First-principles data

When BaNdGaO4 in P212121 is calculated with r2SCAN meta-GGA, the square root of the per-axis mean-square displacement (MSD) of Ba at 298 K is 0.086 Å, the square root of the per-axis mean-square displacement (MSD) of Nd at 298 K is 0.068 Å, the square root of the per-axis mean-square displacement (MSD) of Ga at 298 K is 0.068 Å and the square root of the per-axis mean-square displacement (MSD) of O at 298 K is 0.094 Å.
We ran r2SCAN meta-GGA on SnSrN<sub>2</sub> in I-42d and found that its static dielectric constant κ is 14.9.